First-principles data

Within GGA-PBE, CrVO4-type VPO4 (space group Cmcm) (remark: not the ground state) is found to have a magnetization M of 0.33 μB per atom.